{"formula": "CaGe3Se4", "sg": "R3m", "case": "(10-11) surface", "xc": "r2SCAN", "remark": "may be polar", "surface energy [J/m2]": 0.3}